Calculations on the Zn(0001)/BaMg2Bi2(0001) interface with r2SCAN+rVV10 (remark: this method failed a lab check: work of separation) yield a work per unit area to separate the interface into two free surfaces of 0.757 J m-2.
With r2SCAN+rVV10, we obtain for C2/m NbAs2(001) on F-43m InP(110) (remark: this method failed a lab check: work of separation) a work per unit area to separate the interface into two free surfaces of 1.88 J m-2.
With r2SCAN+rVV10, we obtain for the rhombohedral Al2O3(0001)/Sb2Te3(0001) interface a work per unit area to separate the interface into two free surfaces of 0.370 J m-2, a minimum atom–atom distance between film and substrate of 2.95 Å and a potential step due to the interface dipole of 0.789 eV.
With r2SCAN+rVV10, we obtain for the cubic CdSe(110)/Rb2O(111) interface a work per unit area to separate the interface into two free surfaces of 0.306 J m-2, a minimum atom–atom distance between film and substrate of 3.50 Å and a potential step due to the interface dipole of 2.50 eV.